Calculations on Cs$_2$Ge$_2$SiO$_7$ in P1 with r2SCAN+rVV10 yield a density of 4.20 g/cm³ and a cohesive energy of 5.07 eV/atom.
Calculations on Cs$_7$Pt$_4$AuBr$_8$Cl$_{16}$ in Cmm2 with HSEsol yield a density of 4.54 g/cm³ and an energy above competing phases of 37 meV/atom.
With DFT (r2SCAN), we obtain for AlF$_3$ in P$\bar{1}$ a density of 3.17 g/cm³, an energy above competing phases of 33 meV/atom and a cohesive energy of 5.39 eV/atom. Experimentally, AlF3 (R-3c) has a cohesive energy of 2067.5 kJ/mol (298 K, standard enthalpy of atomisation). Experimentally, AlF3 (trigonal, R-3c) has a density of 3.1 g/cm³.
Calculations on Rb$_5$Mn$_2$O$_8$(O$_2$)$_2$ in C2/m with DFT (r2SCAN) yield a density of 3.49 g/cm³, an energy above competing phases of 27 meV/atom, a cohesive energy of 3.80 eV/atom and a states at Fermi level of 0.45 per eV per atom.